When substitutional Sn on the Al site in tetragonal ScAl2Si (P4/mmm) (1 in 16) is calculated with TM (remark: doubtful: it includes the strain energy of another functional's geometry), the substitution energy is 0.3 eV. When substitutional N on the P site (site 1 of 4) in monoclinic Ga5AlP4As2 (Pm) (1 in 8) is calculated with r2SCAN+D3(BJ), the substitution energy is 1.3 eV. We ran PET-OMat-S (machine-learned potential) on substitutional Ge on the Al site in orthorhombic CrFe2AlB4 (Pmmm) (1 in 4) and found that its substitution energy is 1.6 eV. We ran MACE-MPA-0 (machine-learned potential) on substitutional Pd on the Cr site in A15 Cr3Si (1 in 24) and found that its substitution energy is 1.0 eV. We ran DFT-r2SCAN on substitutional Ge on the Cu site in chalcopyrite CuInS2 (I-42d) (1 in 8) and found that its substitution energy is 2.7 eV. When substitutional Al on the Ga site (site 2 of 2) in tetragonal In4Ga3Sb7 (I-4m2) (1 in 6) is calculated with DFT (LDA) (remark: doubtful: it includes the strain energy of another functional's geometry), the substitution energy is -0.1 eV. When Sr substituting for Ba in BaMg2Ga6 (Immm) (1 in 4) is calculated with r2SCAN+D3(BJ)-ATM, the substitution energy is 0.1 eV. When substitutional vanadium on the Ti site in tetragonal TiAl2 (I4_1/amd) (1 in 8) is calculated with r2SCAN+SOC (remark: doubtful: it includes the strain energy of another functional's geometry), the substitution energy is 0.8 eV. We ran r2SCAN+SOC on substitutional Bi on the Zr site (6-fold site) in Zr3AlC2 MAX phase (P6_3/mmc) (1 in 18) and found that its substitution energy is 7.9 eV. We ran DFT-r2SCAN on V substituting for Mo in A15 Mo3Pt (Pm-3n) (1 in 24) and found that its substitution energy is -0.5 eV. We ran SevenNet-0 (machine-learned potential) on substitutional Al on the Si site in orthorhombic Ge8SiC (Imm2) (1 in 5) (remark: doubtful: it relaxed to a cell whose proportions differ from the given one's by over 8%) and found that its substitution energy is 0.1 eV. When substitutional Sc on the Ta site in hexagonal TaNb2MoS8 (P-6m2) (1 in 4) is calculated with PET-OMat-S (machine-learned potential) (remark: doubtful: it includes the strain energy of another functional's geometry), the substitution energy is -0.2 eV. We ran DFT-PBEsol on La substituting for Ba in Ba2Ag3Sn5 (C222) (1 in 6) and found that its substitution energy is 0.5 eV. We ran BEEF-vdW on substitutional B on the Al site in beta-Al2TiO5 (Cmcm) (1 in 12) (remark: doubtful: it includes the strain energy of another functional's geometry) and found that its substitution energy is 2.9 eV. We ran r2SCAN+rVV10 on Se substituting for O (next to 3 Nb) in R-Nb2O5 (C2/m) (1 in 30) and found that its substitution energy is 5.0 eV. We ran MS-B86bl on As substituting for Se (site 2 of 2) in Cd3SSe2 (P31m) (1 in 12) (remark: doubtful: it includes the strain energy of another functional's geometry) and found that its substitution energy is 2.1 eV. We ran DFT-HSE06 on Mo substituting for V in B-V2O5 (C2/c) (1 in 12) (remark: doubtful: it includes the strain energy of another functional's geometry) and found that its substitution energy is 1.1 eV. When substitutional Ru on the Al site in rhombohedral Al6Ge5 (R-3c) (1 in 24) is calculated with rev-vdW-DF2 (remark: doubtful: it includes the strain energy of another functional's geometry), the substitution energy is 1.2 eV. We ran vdW-DF3-opt2 on substitutional Si on the Nb site in beta-Nb2C (1 in 18) (remark: doubtful: it includes the strain energy of another functional's geometry) and found that its substitution energy is 2.6 eV. When substitutional Li on the Co site in trigonal Co2AlSi2 (P-3m1) (1 in 12) is calculated with DFT-PBEsol, the substitution energy is 1.6 eV. When Fe substituting for Ir in LaIrNi2 (R3m) (1 in 8) is calculated with SOGGA (remark: doubtful: it includes the strain energy of another functional's geometry), the substitution energy is 0.9 eV. When Ti substituting for Mo in MoNi5 (F-43m) (1 in 4) is calculated with DFT-PBEsol, the substitution energy is -1.7 eV. When substitutional Al on the B site in triclinic In4GaBAs6 (P1) (1 in 4) is calculated with r2SCAN+D3(BJ)-ATM (remark: doubtful: it includes the strain energy of another functional's geometry), the substitution energy is -2.9 eV. We ran DFT-PBEsol on Se substituting for Br in Tl2PdCl3Br (Amm2) (1 in 4) (remark: doubtful) and found that its substitution energy is 1.7 eV. When substitutional Ta on the Hf site in tetragonal ScHfZr2 (P4/mmm) (1 in 8) is calculated with mBEEF (remark: doubtful: it includes the strain energy of another functional's geometry), the substitution energy is 0.6 eV. When substitutional Sn on the Bi site in orthorhombic Cs4Au2AsBi (Amm2) (1 in 4) is calculated with DFT-r2SCAN, the substitution energy is 0.8 eV. We ran DFT-PBEsol on Ag substituting for Cu (site 3 of 3) in ScHf2Cu9 (C2/m) (1 in 27) and found that its substitution energy is 0.6 eV. We ran PET-OMat-S (machine-learned potential) on substitutional Cd on the Au site in tetragonal Pd2AuIn (P4/mmm) (1 in 8) and found that its substitution energy is 0.0 eV. We ran BEEF-vdW on substitutional O on the N site in tetragonal HfMoN (P4/nmm) (1 in 8) (remark: doubtful: it includes the strain energy of another functional's geometry) and found that its substitution energy is -1.8 eV. We ran optPBE-vdW on I substituting for Cl in Ac2NOCl (P3m1) (1 in 9) and found that its substitution energy is 1.4 eV. When Al substituting for Zn (site 1 of 2) in MgZn4O5 (Immm) (1 in 20) is calculated with DFT-PBEsol, the substitution energy is -2.5 eV. We ran r2SCAN+D3(BJ) on substitutional Sn on the Ta site in rhombohedral Ba2BiTaO6 (1 in 4) and found that its substitution energy is 5.9 eV.